Calculated properties

Co5Pd3 in C2/m (-4.5% uniaxial strain along [010]) was studied in WC, where its net magnetic moment μ equals 1.22 Bohr magnetons per atom.

IrCu in P-6m2 was studied in DFT (PBEsol) (remark: without LO-TO splitting), where its maximum zone-center phonon frequency (no LO-TO splitting) equals 250 cm⁻¹.